Computed values

Ge5Sn2C5 (Pm); r²SCAN; mean distance from Sn to its nearest neighbour 2.273 Å
Sn5Si4C3 (Cm); PBE; mean distance from Sn to its nearest neighbour 2.300 Å
Sn4SiCGe4 (Imm2); PBEsol; mean distance from Sn to its nearest neighbour 2.411 Å